OH/NH-terminated β-Si3N4(0001) (6.0 OH/nm², 6.0 NH/nm²), etch step (*N)2(*NH)Si(OH) + H2O(g) → (*N)(*NH)Si(OH)2 + *NH (H2O breaking the Si-N back bond (to *N)), 1.50 nm² slab model; HSE06-D3(BJ)//r2SCAN+rVV10 (remark: one edge is a state of the slab's back; the surface is metastable, as it has a lower form); calculated initial thin-slab band gap including surface states 5.02 eV; highest occupied level of the slab relative to the vacuum level before reaction -7.26 eV; vacuum-aligned LUMO level of the starting slab -2.24 eV; calculated electronic gap of the thin slab model with surface-bound products, counting surface states 5.05 eV